{"formula": "cubic cobalt metal", "sg": "Fm3̄m, #225", "case": "one fluorine atom captured by a single vacancy, ferromagnetic, F with 9 Co neighbors", "xc": "RPBE", "remark": "not checked against measurements", "interstitial F–vacancy binding energy without zero-point correction (positive = attractive) [eV]": 2.30, "ZPE-corrected binding energy of interstitial fluorine to the vacancy (positive for attraction) [eV]": 2.35}
{"formula": "cobalt interstitial in amorphous SiO₂", "case": "total cell charge 0, mean over cells of the lowest-energy site", "xc": "DFT-r2SCAN", "remark": "a learned potential made the glass", "net Bader charge of Co [e]": 0.69, "total spin moment of the cell [μ_B]": 2}
{"formula": "gas-phase reaction Si(CH3)3(OCH3) + Si(CH3)(OSiH3)3 → Si(CH3)4 + Si(OCH3)(OSiH3)3", "case": "second reactant: a molecular model of a methyl; surface modeled: a low-k organosilicate", "xc": "ωB97X-D3(BJ)", "activation entropy ΔS‡ at 298 K and 1 bar for the singlet pathway from isolated reactants [J/(mol K)]": -248.8, "ΔZPVE from the separated reactants to the singlet TS [kJ/mol]": 12.2}
{"formula": "tetragonal Hg1 P1 Pd5", "sg": "P4/mmm, #123", "case": "r2SCAN lattice parameters and atomic positions", "xc": "r2SCAN+SOC + Boltzmann transport with a constant mean free path", "remark": "not checked against measurements", "Δρ⊥/ρ0 (orbital, averaged over three axes, Bλ = 100 T·nm) [%]": 1.3, "Δρ⊥/ρ0 (orbital, averaged over three axes, Bλ = 1000 T·nm) [%]": 42, "orbital Δρ∥/ρ0 averaged over three axes at Bℓ = 100 T·nm [%]": 0.64, "orbital Δρ∥/ρ0 averaged over three axes at Bℓ = 1000 T·nm [%]": 18}
{"formula": "atomic N adsorbed on bare Mo(110)", "case": "coverage 0.89 per nm²", "xc": "rev-vdW-DF2", "shortest bond length between an N atom of the adsorbate and an Mo atom of the surface [Å]": 1.96}
{"formula": "clean p(2×2)-reconstructed Ge(100) surface with asymmetric (buckled) dimers after uptake of 9.4 Br atoms/nm²", "case": "removal of one surface atom as GeBr4(g), lateral cell area of 1.28 nm²", "xc": "rev-vdW-DF2//r2SCAN+rVV10", "remark": "not checked against measurements; a rebuilt layer, which a real surface needn't reach; an upper bound", "energy cost of removal at the easiest site found, with any ligands abstracted from the surface [eV]": 0.27}
{"formula": "an isolated pair of neutral Na and Kr atoms", "case": "lowest electronic state found", "xc": "scalar-relativistic r2SCAN", "HOMO level at 3 Å separation [eV]": -2.85, "HOMO level at 3.25 Å separation [eV]": -2.92, "HOMO level at 3.5 Å separation [eV]": -2.98}
{"formula": "the aqueous cleavage of the Ge-N bond of Ge(OH)3-NHGe(OH)3 (a cluster model of the oxidised surface of a nitride of Ge) by OH⁻", "case": "3 further explicit waters, etchant at 1 mol/L, associative path", "xc": "PBE0-D3(BJ)/SMD//B3LYP-D4", "remark": "this method missed its lab check", "Gibbs free energy change for forming the third intermediate (adduct) from the isolated reactants at 25 °C [kJ/mol]": -5.2, "Gibbs free energy of the product complex relative to the separated reactants at 25 °C [kJ/mol]": -36.5}
{"formula": "adsorbate-free Ru(0001)", "case": "surface Ru atom (bonded to 9 Ru, and to Cl and Mo of the adsorbate; 0.1 Å above the adsorbate-free surface's top heavy atom) beside the adsorbed product of the step MoO2Cl2 → MoOCl2* + O*, coverage = 0.99/nm2", "xc": "r2SCAN+rVV10", "remark": "the product may have lower forms", "min. Ru-Ru bond distance [Å]": 2.63, "maximum Ru–Ru bond length [Å]": 2.85, "Ru(surface)-Cl(adsorbate) bond distance [Å]": 2.42, "Ru(surface)-Mo(adsorbate) bond distance [Å]": 2.69}
{"formula": "gas-phase dissociation InMe(CF3) → In(CF3) + CH3", "xc": "r2SCAN-D4//ωB97X-D3(BJ)", "remark": "not checked against measurements", "BDE at 0 K [eV]": 0.96}
{"formula": "Si₃Ge (P-4m2) at a substitutional B doping level of 1.5×10²¹/cm³ (12.5% of Ge positions)", "case": "non-SOC calculation, ordered alloy host at its undoped r2SCAN lattice constants, periodic neutral impurity array", "xc": "HSE06 on r2SCAN geometries", "remark": "not checked against measurements", "ΔEC on doping, lowest sublevel of the split edge [eV]": 0.129, "unfolded spectral weight of the lowest component of the split conduction band minimum [%]": 82, "doping-induced shift of the second-lowest level of the split conduction band edge [eV]": 0.427, "spectral weight of the second-lowest sublevel of the split CBM [%]": 17}
{"formula": "non-crystalline In–Ga–Zn oxide with [In]:[Ga]:[Zn] = 1:2:1", "case": "O atom (of a hydroxyl; neighbours Ga at 1.87 Å (which has 4 O), In at 2.13 Å (5 O); H at 1.001 Å; 1.0 Å from the defect) at interstitial H (charge +1; as a hydroxyl; nearest metals In at 2.5 Å, Ga at 2.5 Å, In at 2.6 Å, Ga at 3.0 Å and Ga at 3.0 Å), broadening width 1 eV, energies corrected to reproduce the experimental peak in ZnO", "xc": "r2SCAN with half a core hole", "remark": "not checked against measurements; a learned potential made the glass; includes a lasting rearrangement of the glass", "O K-edge XAS peak cross-section (1st of 3 peaks) [Mb]": 1.25, "oxygen K-edge photoabsorption cross section at peak 2 of 3 [Mb]": 1.24, "O K-edge XANES peak cross-section (peak 3 of 3) [Mb]": 0.45}
{"formula": "the reactant complex of the gas-phase oxidative addition Ru(tmm)(CO)2 + CH4 → RuH(CH3)(tmm)(CO)2", "case": "singlet; tmm: trimethylenemethane", "xc": "PW6B95-D3(BJ)//ωB97X-D3(BJ)", "remark": "not checked against measurements", "enthalpy minus the summed enthalpies of the isolated reactants, all at 298 K [kJ/mol]": -29.2}
{"formula": "gaseous IrOCl4", "case": "name: tetrachlorooxoiridium", "xc": "ωB97M-V//ωB97X-D3(BJ)", "remark": "spin-contaminated; lacks the spin-orbit correction", "E(cation, rearranged minimum) − E(cation, neutral geometry) [eV]": -0.58}
{"formula": "4H-carborundum", "case": "Mg_C, 4H structure, C(k) site, charge state 0, Mg off-site as in an interstitial–vacancy complex, 1E20 defects/cc", "xc": "r2SCAN + T-matrix and Boltzmann transport", "remark": "this method missed its lab check", "⟨τph-def⁻¹⟩ at 2 THz (IFC perturbation only) [ns⁻¹]": 0.59, "⟨τph-def⁻¹⟩ at 3 THz (IFC perturbation only) [ns⁻¹]": 3.7, "⟨τph-def⁻¹⟩ at 4 THz (IFC perturbation only) [ns⁻¹]": 17, "⟨τph-def⁻¹⟩ at 6 THz (IFC perturbation only) [ns⁻¹]": 240, "⟨τph-def⁻¹⟩ at 8 THz (IFC perturbation only) [ns⁻¹]": 210, "⟨τph-def⁻¹⟩ at 12 THz (IFC perturbation only) [ns⁻¹]": 230}
{"formula": "formation of SiHCl₂ and NH₃ from SiH₂Cl₂ and NH₂ via gas-phase abstraction", "xc": "ωB97X-D3(BJ)", "N-H bond length in the second product (bond formed by the reaction) [Å]": 1.01, "Mayer bond order of the new N-H bond in the second product": 1.00, "charge on the nitrogen centre in the second product by Hirshfeld partitioning [e]": -0.33}
{"formula": "vitreous SiO₂", "case": "one Ne atom, most favorable site in one cell, center to nearest glass atom 2.95 Å before insertion, shortest contact after insertion 2.97 Å for Ne–O", "xc": "PBE0-D3(BJ) on r2SCAN+rVV10 geometries", "remark": "not checked against measurements; a learned potential made the glass", "energy of solution from the gas phase (negative if energetically favourable) [eV]": -0.08}
{"formula": "Rh-for-Zr substitution in amorphous Zr₄₁Si₁₁N₄₈", "case": "site-averaged", "xc": "RPBE on r2SCAN geometries", "remark": "not checked against measurements; a learned potential made the glass; some hops don't start from their lowest state; sites were chosen for an easy hop of the host's atom", "migration energy for exchange with a neighbouring Zr vacancy [eV]": 1.16}
{"formula": "O vacancy with 2 added H atoms near the amorphous Al₂O₃/amorphous InGa₃Zn₂O₈ interface", "case": "1.1 angstroms inside the InGa₃Zn₂O₈ (amorphous) from interface 1", "xc": "DFT-HSE06", "remark": "one site in one model; a lower structure may be missing; the passivant doesn't stay bonded at the defect; includes a wider rearrangement of the stack; not checked against measurements", "binding energy relative to 2 separated H interstitials 5.5 Å deep in amorphous InGa₃Zn₂O₈ (positive for binding), with the Fermi level at the a-InGa₃Zn₂O₈ VBM [eV]": -1.38, "BE (positive if bound) vs. 2 separate interstitial H 5.5 Å into a-InGa₃Zn₂O₈, EF at the a-InGa₃Zn₂O₈ gap centre [eV]": -1.38}
{"formula": "beta-trisilicon tetranitride", "case": "(Hf_Si + Si_N) complex, charge +4, Cs symmetry, local vibrational mode: the 3rd highest of 4 found about its light atoms, mostly of atoms other than the defect's Si, in a phonon gap", "xc": "PBEsol at r2SCAN's lattice", "remark": "its lab check passed, but had no case like this; further local modes may be missing; may lie within the host's longitudinal optical band", "harmonic frequency [cm⁻¹]": 763}
{"formula": "non-crystalline In–Ga–Zn oxide with [In]:[Ga]:[Zn] = 3:2:1", "case": "In atom (with a share of the trapped electrons; neighbours O at 2.11, 2.14, 2.28 and 2.57 Å; nearest metal In at 2.87 Å; 2.08 Å from the defect) at an O vacancy (charge 0; the missing O was bonded to 2 In and 2 Ga; nearest metals In at 2.1 Å, In at 2.1 Å, Ga at 2.1 Å, Ga at 2.4 Å and In at 3.5 Å)", "xc": "DFT-r2SCAN", "remark": "such values missed their lab check, which had only other elements; a learned potential made the glass", "¹¹⁵In quadrupolar coupling constant C_Q [MHz]": -349, "EFG tensor asymmetry": 0.16}
{"formula": "a-Ga-Zn-O (cation ratio Ga:Zn = 5:1)", "case": "O atom (neighbours Ga at 1.83 Å (which has 4 O), Ga at 1.93 Å (4 O), Ga at 2.13 Å (5 O), Zn at 2.24 Å (4 O)), no defects, quench #1", "xc": "DFT-r2SCAN", "remark": "not checked against measurements; a learned potential made the glass", "initial-state oxygen 1s core-electron binding energy minus its mean value in the film without defects [eV]": 0.48}
{"formula": "gas-phase dissociative electron attachment e⁻ + ZrCl3(OMe) → ZrCl2(OMe) + Cl⁻", "xc": "ωB97M-V//ωB97X-D3(BJ)", "remark": "not checked against measurements", "thermochemical threshold at 0 K [eV]": 1.39}
{"formula": "a-SiCN:H (21 at.% H, Si₄₆N₃₂C₂₆H₂₈)", "case": "one He atom, at the diffusion bottleneck of one supercell, ring containing 6 Si, 4 C and 2 N, centred 1.35 Å from the nearest atom of the undistorted network, closest approach He···H 1.80 Å", "xc": "r2SCAN+rVV10", "remark": "not checked against measurements; the glass is a bond-switching model", "ETS − E_gas for permeation (TS: highest point of the easiest path through the glass, gas: free-gas reference state) [eV]": 1.27, "diffusion activation energy ED (maximum along the most favourable pathway through the glass, measured from the most stable site) [eV]": 1.31, "permeation-barrier zero-point correction ΔE_ZPE [eV]": 0.08}